Calculations on Ir$_{2}$MnNb (space group #123) with r2SCAN yield an ε$_{1}$ at 633 nm of 11 and an ε″(633 nm) of 33.
With r2SCAN, we obtain for Au$_{3}$GeSn$_{4}$Sr$_{2}$ (space group #115) an ε$_{1}$ at 633 nm of -0.17 and an ε″(633 nm) of 17.
With r2SCAN, we obtain for PdPtAu (space group P3m1) an ε$_{1}$ at 633 nm of -14 and an ε″(633 nm) of 19.
Calculations on K2Sc2Sb2O (space group I4/mmm) with r2SCAN+rVV10 yield an ε$_{1}$ at 633 nm of 8.6 and an ε″(633 nm) of 5.3.